DFT results

formula & space group & system & method & remark & result \\
\hline
α-cristobalite SiO$_{2}$(101) surface with 4.9 single silanol groups per nm² & - & band of the skeletal bend at C bonded to O and Ru (mixed with the skeletal bend at Ru bonded to seven C and O; antisymmetric Ru-C stretch of C bonded to O and Ru; the 2nd highest in wavenumber of 3 such; one mode per cell) at the reacting site after the step O-H* + RuCpEt(CO)2 → O-Ru(C5H5)(CO)2* + C2H6, 1.6 nm² supercell & rev-vdW-DF2 & not checked against measurements; the product may have lower forms & infrared intensity (per cell, field normal to the surface) 0.4 km/mol \\
clean (111) surface of iridium & - & surface Ir atom (bonded to 9 Ir, and to Ti of the adsorbate; 0.1 Å above the adsorbate-free surface's top heavy atom) beside intact adsorbed TiBr4, surface coverage 0.98 nm⁻² & r2SCAN on r2SCAN+rVV10 geometries & - & Bader charge of Ir (ground state) -0.37 e; Bader charge of Ir (with the core hole, counting its charge) -0.49 e \\
zinc-blende SiGe & No. 216 & Ni$_{Si}$ center, an ordered alloy, charge -1, spin 1/2, about Cs symmetry, nucleus: Ni with 4 Ge at 2.29 to 2.35 Å, part of the defect and with the most spin & HSE06 hybrid DFT & transition-metal guests' couplings missed their lab check; not the lowest state that a search found; not HSE06's ground state; much of the isotropic part may be the PAW potential's error; the orbital term is left out, and may be large & isotropic ⁶¹Ni hyperfine coupling a 25.3 MHz \\
gaseous CrO2(OEt)2⁺ & - & doublet, cation of: diethoxodioxochromium & ωB97X-D3(BJ) & the ion is at best metastable & lowest Hirshfeld spin population on one ethoxo ligand 0.00; highest Hirshfeld spin population on one ethoxo ligand 0.96 \\
adlayer of iPr-dad on Al-terminated NiAl(100) & - & 1.49 nm² cell, iPr-dad: 1,4-diisopropyl-1,4-diazabutadiene & r2SCAN+rVV10//rev-vdW-DF2 & not checked against measurements; a forced packing, past saturation & mean adsorption energy per adsorbate (negative if bound) (2.7 per nm²) -2.82 eV \\
H-terminated Si(100)-(2×1) (one H per dimer atom) & - & one impact of a neutral 25 eV Ne atom, normal incidence, b = 1.92 Å and 0.14 Å to Si atoms at 1.2 Å and 2.5 Å below the top respectively, T$_{s}$ = 0 K, depth counted from the highest atom of the host, positive below & r2SCAN molecular dynamics & one trajectory, not a mean & kinetic energy of the projectile (at 27.1 fs) 4.27 eV; kinetic energy of the projectile (at 35.1 fs) 0.77 eV; kinetic energy of the projectile (at 69.8 fs) 1.47 eV; kinetic energy of the projectile (at 105 fs) 1.46 eV; kinetic energy of the projectile (at 140.2 fs) 1.55 eV; kinetic energy of the projectile (at 175.4 fs) 1.57 eV \\
tantalum silicide TaSi$_{2}$ & No. 180 & suspended (0001)-oriented film, 2.4 nm in thickness,, 11-layer slab & r2SCAN meta-GGA & - & relaxed interlayer spacing (layers 1 and 2 from the top) 2.208 Å; relaxed interlayer spacing (layers 2 and 3 from the top) 2.192 Å; relaxed interlayer spacing (layers 3 and 4 from the top) 2.189 Å \\
dissociation of adsorbed CH$_{3}$CH$_{2}$CH$_{2}$ into CH$_{3}$CHCH$_{2}$* and H* on Si-terminated Mo$_{5}$Si$_{3}$(110) & - & - & r2SCAN+rVV10//rev-vdW-DF2 & not checked against measurements & reaction energy (each species adsorbed separately) -0.44 eV \\
amorphous Ga-Zn oxide (Ga:Zn = 2:1) & - & O atom (bonded to 1 Ga and 2 Zn; 3.16 Å from the defect) at an O vacancy (charge +2; the missing O was bonded to 3 Ga; nearest metals Ga at 1.9 Å, Ga at 1.9 Å, Ga at 2.1 Å, Ga at 3.2 Å and Zn at 3.5 Å) & LAK on r2SCAN geometries & such values missed their lab check; a learned potential made the glass; includes a lasting rearrangement of the glass & quadrupole coupling C_Q of ¹⁷O 5.11 MHz \\
(OH + H)/Ge(100)-(2×1) with one pair on every dimer and all pairs oriented alike along the row & - & band of the Ge-O stretch of O bonded to Ge and Mo (mixed with the Mo-O stretch of O bonded to Ge and Mo; one mode per cell) at the reacting site after the step O-H* + MoO2Cl2 → O-MoO2Cl* + HCl, 1.3 nm² supercell & GGA-PBEsol & the product may have lower forms & mean length of the stretching bonds 1.839 Å \\
unsupported w-GaN(0001) film (P6_3mc, 6 cation layers) & - & 2×2 lateral cell of 35 Å², positive face decorated with OH⁻ and negative face with H⁺, 4 per face per cell & r2SCAN+rVV10 & not checked against measurements; the relaxation didn't fully converge; unsure, as the film's gap is nearly or fully closed in r2SCAN+rVV10; includes the effect of the field from its faces' net charge & excess energy per surface area (mean of both faces, relative to the crystal and free H2O at 0 K) 0.209 J/m²; energy relative to the bulk wurtzite (P63mc) phase and free H2O at 0 K 38.3 meV per cation; energy change from the bare film (per pair of charges put on the faces, taking up H2O, negative if favorable) -3.615 eV \\
Ti(N(CH3)2)2Cl2 adsorbed on Si-terminated C54-TiSi2(111) precovered with 7.3 CH3 per nm² & - & 1.36 nm² cell & rev-vdW-DF2 & this method missed its lab check on clean surfaces; the surface itself rearranges; the layer rearranges into a lower form than its reference; an adsorbed state may be short-lived; the layer has a lower arrangement that the search missed; may include a further rebuilding of the surface; it binds differently on the clean surface & change in adsorption energy from the clean surface (positive if weaker) 1.35 eV \\